DFT results

Task: estimate the r2SCAN+rVV10 on rescaled rev-vdW-DF2 geometries result for Ru in place of one Mo atom in the top plane of the Mo(100) surface (remark: the same calculation in rev-vdW-DF2 missed its lab check on pure metals).
Answer: E_sub (Ru replacing Mo, solid Ru and Mo as references) -0.31 eV and E_seg (vs. equivalent site 4.6 Å deep, negative when this site is preferred) -0.71 eV

Q: What does r2SCAN+rVV10 on rescaled rev-vdW-DF2 geometries give for one Ni atom filling a single Co vacancy 3.8 Å beneath the Si-terminated (111) facet of CoSi2 (remark: the same calculation in rev-vdW-DF2 missed its lab check on pure metals; the thin clean slab is slightly more stable with its upper planes slid)?
A: The substitution energy (Ni taken from ferromagnetic solid Ni, Co returned to ferromagnetic solid Co) is -0.21 eV.

Task: estimate the BEEF-vdW on rescaled rev-vdW-DF2 geometries result for P in place of one Si atom 3.3 Å below the Ni/Si-terminated NiSi(010) surface (axes b < a < c) (remark: the same calculation in rev-vdW-DF2 missed its lab check on pure metals).
Answer: formation energy of substitutional P at the Si site relative to PH3(g) − 3/2 H2(g) and Si(s) 0.01 eV and E_seg (vs. equivalent site 5.0 Å deep, negative when this site is preferred) 0.03 eV

Q: What does r2SCAN+rVV10 on rescaled rev-vdW-DF2 geometries give for Ge substituting for one Rh atom 0.7 Å beneath the stepped Rh(211) surface (remark: the same calculation in rev-vdW-DF2 missed its lab check on pure metals; the slab may have a lower magnetic state)?
A: The E_sub (Ge replacing Rh, solid Ge and Rh as references) is -1.92 eV and the E_seg (vs. equivalent site 4.5 Å deep, negative when this site is preferred) is -1.27 eV.

Task: estimate the r2SCAN+rVV10 on rescaled rev-vdW-DF2 geometries result for W in place of one Al atom 2.2 Å below the Al/Rh-terminated RhAl(110) surface (remark: the same calculation in rev-vdW-DF2 missed its lab check on pure metals).
Answer: E_sub (W replacing Al, solid W and Al as references) 2.90 eV and E_seg (vs. equivalent site 4.3 Å deep, negative when this site is preferred) -0.72 eV

Q: What does r²SCAN give for Ti substituted at the Nb position in non-crystalline NbN (averaged over the different sites) (remark: not checked against measurements; a learned potential made the glass)?
A: The substitution energy relative to bulk Ti and bulk Nb is -1.03 eV.

Q: What does rev-vdW-DF2 give for the Si-terminated NbSi2(10-12) surface with one Si atom at 1.9 Å depth replaced by N (off-site relaxation of N) (remark: this method missed its lab check on pure metals)?
A: The formation energy of substitutional N at the Si site relative to NH3(g) − 3/2 H2(g) and Si(s) is 1.94 eV and the E_seg (vs. equivalent site 4.1 Å deep, negative when this site is preferred) is -1.05 eV.

Task: estimate the BEEF-vdW on rescaled rev-vdW-DF2 geometries result for In substituting for one Pd atom in the first layer of the Pd(100) surface (remark: the same calculation in rev-vdW-DF2 missed its lab check on pure metals).
Answer: formation energy of substitutional In at the Pd site relative to InH3(g) − 3/2 H2(g) and Pd(s) -4.07 eV and E_seg (vs. equivalent site 3.9 Å deep, negative when this site is preferred) -0.09 eV

Q: What does BEEF-vdW on rescaled rev-vdW-DF2 geometries give for Hf in place of one Si atom 4.2 Å below the Ru/Si-terminated CsCl-type RuSi(110) surface (remark: the same calculation in rev-vdW-DF2 missed its lab check on pure metals)?
A: The E_sub (Hf replacing Si, solid Hf and Si as references) is -0.35 eV.

Task: estimate the r2SCAN+rVV10 on rescaled rev-vdW-DF2 geometries result for one silicon atom replacing a host atom 1.9 Å beneath the (0001) face of ferromagnetic cobalt (remark: the same calculation in rev-vdW-DF2 missed its lab check on pure metals).
Answer: Si_Co defect formation energy (μ_Si from solid Si, μ_Co from ferromagnetic bulk Co) -0.59 eV and E_seg (vs. equivalent site 4.0 Å deep, negative when this site is preferred) 0.19 eV

Q: What does BEEF-vdW on rescaled rev-vdW-DF2 geometries give for Sb in place of one Si atom in the top plane of the Si-terminated MnP-type RhSi(011) surface (cell edges b₀ < a₀ < c₀) (remark: the same calculation in rev-vdW-DF2 missed its lab check on pure metals)?
A: The formation energy of substitutional Sb at the Si site relative to SbH3(g) − 3/2 H2(g) and Si(s) is -1.58 eV and the E_seg (vs. equivalent site 4.2 Å deep, negative when this site is preferred) is -1.64 eV.

Q: What does rev-vdW-DF2 give for As in place of one Co atom 0.9 Å below the Co/Si-terminated CoSi(100) surface (As relaxes off the site) (remark: this method missed its lab check on pure metals; the clean slab may be magnetic)?
A: The reaction energy for substituting As for Co, consuming AsH3(g) and releasing 3/2 H2(g) and ferromagnetic Co(s) is -0.48 eV.

Q: What does BEEF-vdW on rescaled rev-vdW-DF2 geometries give for a single B-for-Ti substitution 4.7 Å under the terminating Si plane of C54 TiSi2(111) (boron atom shifts off its nominal site on relaxing, crystal axes a < b < c) (remark: the same calculation in rev-vdW-DF2 missed its lab check on pure metals; the clean surface is partly reconstructed; metastable, as the impurity lies lower away from the site)?
A: The formation energy of substitutional B at the Ti site relative to BH3(g) − 3/2 H2(g) and Ti(s) is 3.93 eV.

Q: What does RPBE on rescaled rev-vdW-DF2 geometries give for one bromine atom replacing a host atom 4.0 Å beneath the (111) face of ferromagnetic nickel (remark: the same calculation in rev-vdW-DF2 missed its lab check on pure metals)?
A: The substitutional defect formation energy E_f (Br source: gaseous HBr − ½ H2, Ni sink: ferromagnetic solid Ni) is 3.26 eV.

Task: estimate the RPBE on rescaled rev-vdW-DF2 geometries result for S_Cu in Cu(100) (site depth 1.8 Å) (remark: the same calculation in rev-vdW-DF2 missed its lab check on pure metals; metastable, as the impurity lies over 1 eV lower away from the site).
Answer: substitutional formation energy E_f (μ_S from gaseous H2S minus H2, μ_Cu from bulk solid Cu) 1.11 eV and E_seg (vs. equivalent site 5.4 Å deep, negative when this site is preferred) 0.05 eV

Task: estimate the RPBE on rescaled rev-vdW-DF2 geometries result for F_W in W(100) (site depth 1.5 Å) (off-site relaxation of F) (remark: the same calculation in rev-vdW-DF2 missed its lab check on pure metals; metastable, as a structure with a displaced host atom lies over 1 eV lower).
Answer: substitution energy of F for W (F referenced to gas-phase HF minus ½ H2, W to solid W) 4.78 eV and E_seg (vs. equivalent site 4.6 Å deep, negative when this site is preferred) -0.58 eV

Task: estimate the RPBE on rescaled rev-vdW-DF2 geometries result for Cu in place of one Mo atom 2.4 Å below the Si-terminated hexagonal MoSi2(10-11) surface (remark: the same calculation in rev-vdW-DF2 missed its lab check on pure metals).
Answer: E_sub (Cu replacing Mo, solid Cu and Mo as references) 2.07 eV and E_seg (vs. equivalent site 4.6 Å deep, negative when this site is preferred) -0.63 eV

Q: What does RPBE on rescaled rev-vdW-DF2 geometries give for In_Si in WSi2(112) (tetragonal phase, Si termination, depth 0.5 Å) (remark: the same calculation in rev-vdW-DF2 missed its lab check on pure metals)?
A: The formation energy of substitutional In at the Si site relative to InH3(g) − 3/2 H2(g) and Si(s) is -1.34 eV and the E_seg (vs. equivalent site 4.4 Å deep, negative when this site is preferred) is -2.15 eV.

Task: estimate the RPBE on rescaled rev-vdW-DF2 geometries result for a single Ag-for-Si substitution 0.6 Å beneath the terminating Ni layer of δ-Ni2Si(100) (cell edges b₀ < a₀ < c₀) (remark: the same calculation in rev-vdW-DF2 missed its lab check on pure metals; the clean slab may be magnetic).
Answer: E_sub (Ag replacing Si, solid Ag and Si as references) 2.25 eV

Task: estimate the BEEF-vdW on rescaled rev-vdW-DF2 geometries result for one Cl atom filling a single Ti vacancy 4.0 Å beneath the Al-terminated (110) facet of Al3Ti (off-site relaxation of Cl) (remark: the same calculation in rev-vdW-DF2 missed its lab check on pure metals).
Answer: substitution energy of Cl for Ti (Cl referenced to gas-phase HCl minus ½ H2, Ti to solid Ti) 3.32 eV

Task: estimate the BEEF-vdW on rescaled rev-vdW-DF2 geometries result for Zr in place of one Al atom 4.9 Å below the Al/Sc-terminated Al3Sc(111) surface (remark: the same calculation in rev-vdW-DF2 missed its lab check on pure metals).
Answer: E_sub (Zr replacing Al, solid Zr and Al as references) 1.12 eV

Q: What does RPBE on r2SCAN geometries give for P substituted at the W position in non-crystalline WN (averaged over the different sites) (remark: not checked against measurements; a learned potential made the glass)?
A: The substitution energy relative to bulk P and bulk W is 0.93 eV.

Task: estimate the rev-vdW-DF2 result for B in place of one N atom 0.8 Å below the N-terminated ε-TaN(10-11) surface (remark: this method missed its lab check on pure metals).
Answer: substitution energy (B taken from gaseous BH3 minus 3/2 H2, N returned to gaseous NH3 minus 3/2 H2) 0.81 eV and E_seg (vs. equivalent site 4.8 Å deep, negative when this site is preferred) -0.20 eV

Task: estimate the RPBE on rescaled rev-vdW-DF2 geometries result for As_Ru in Ru(10-10) (site depth 4.6 Å) (remark: the same calculation in rev-vdW-DF2 missed its lab check on pure metals).
Answer: formation energy of substitutional As at the Ru site relative to AsH3(g) − 3/2 H2(g) and Ru(s) 0.53 eV

Task: estimate the RPBE on rescaled rev-vdW-DF2 geometries result for the Cl_Ni defect 0.2 Å beneath the Al/Ni-terminated (110) surface of NiAl (off-site relaxation of Cl) (remark: the same calculation in rev-vdW-DF2 missed its lab check on pure metals).
Answer: substitutional defect formation energy E_f (Cl source: gaseous HCl − ½ H2, Ni sink: ferromagnetic solid Ni) 0.10 eV and E_seg (vs. equivalent site 4.2 Å deep, negative when this site is preferred) -4.47 eV

Q: What does r²SCAN give for Ti substituted at the Ta position in non-crystalline TaC (averaged over the different sites) (remark: not checked against measurements; a learned potential made the glass)?
A: The substitution energy relative to bulk Ti and bulk Ta is -0.55 eV.

Task: estimate the rev-vdW-DF2 result for one Hf atom filling a single Ir vacancy 3.5 Å beneath the Si-terminated (011) facet of IrSi (cell edges b₀ < a₀ < c₀) (remark: this method missed its lab check on pure metals; a whole plane shifted sideways, so it may depend on the slab's size).
Answer: E_sub (Hf replacing Ir, solid Hf and Ir as references) -0.02 eV

Q: What does BEEF-vdW on rescaled rev-vdW-DF2 geometries give for the Si-terminated ZrSi2(021) surface with one Si atom at 5.6 Å depth replaced by C (axes c < a < b) (remark: the same calculation in rev-vdW-DF2 missed its lab check on pure metals)?
A: The substitution energy of C for Si (C referenced to gas-phase CH4 minus 2 H2, Si to solid Si) is 3.03 eV.

Q: What does rev-vdW-DF2 give for Ti in place of one Si atom in the top plane of the Si/Ti-terminated Ti5Si3(0001) surface (remark: this method missed its lab check on pure metals)?
A: The E_sub (Ti replacing Si, solid Ti and Si as references) is 2.53 eV and the E_seg (vs. equivalent site 5.1 Å deep, negative when this site is preferred) is -0.48 eV.

Task: estimate the BEEF-vdW on rescaled rev-vdW-DF2 geometries result for Ru_Ir in Ir(100) (site depth 1.8 Å) (remark: the same calculation in rev-vdW-DF2 missed its lab check on pure metals; the real surface reconstructs, unlike this one).
Answer: E_sub (Ru replacing Ir, solid Ru and Ir as references) -0.21 eV and E_seg (vs. equivalent site 3.8 Å deep, negative when this site is preferred) -0.11 eV

Q: What does BEEF-vdW on rescaled rev-vdW-DF2 geometries give for the Zn_Ir defect 4.4 Å beneath the Al/Ir-terminated (110) surface of IrAl (remark: the same calculation in rev-vdW-DF2 missed its lab check on pure metals)?
A: The E_sub (Zn replacing Ir, solid Zn and Ir as references) is 2.06 eV.

Task: estimate the PBEsol on r2SCAN geometries result for Rh substituted at the Ti position in non-crystalline Ru50Ti50 (averaged over the different sites) (remark: not checked against measurements; a learned potential made the glass; only 1 site gave a value).
Answer: substitution energy relative to bulk Rh and bulk Ti 0.36 eV